PbMgSe2 in R-3m, Ag substituting for Mg, 1 in 7 | r2SCAN meta-GGA | unit cell dimension a 4.106 Å | lattice parameter c 20.41 Å | avg. dopant–NN distance (6 neighbors) 2.866 Å | change in average atomic volume -0.228 %
GeSi2O6 in C2, #5 | DFT (PBEsol) | unit cell dimension a 8.665 Å | cell parameter along the b axis 4.932 Å | lattice parameter c 5.511 Å | ρ 3.170 g cm⁻³ | ⟨dNN⟩ 1.639 Å | mean nearest-neighbour (NN) distance of germanium for a coordination number of 4 1.741 Å
InGaAlN3 in Imm2, Si substituting for In, 1 in 5 | DFT (PBEsol) | unit cell dimension a 3.245 Å | cell parameter along the b axis 3.248 Å | lattice parameter c 13.65 Å | avg. dopant–NN distance (4 neighbors) 1.795 Å | change in average atomic volume -2.521 %
ordered In0.25Ga0.75Te0.25Se0.75 in P1, #1 | PBE+D3(BJ) | unit cell dimension a 3.925 Å | cell parameter along the b axis 6.766 Å | lattice parameter c 16.68 Å